Computed values

Ni₂Al₃ (P-3m1), migration of the He interstitial / PBEsol on rescaled r²SCAN geometries (remark: not checked against measurements) / Em in the (001) plane (w/o ZPE): 2.39 eV / migration energy Em within the (001) plane including r2SCAN ZPE: 2.35 eV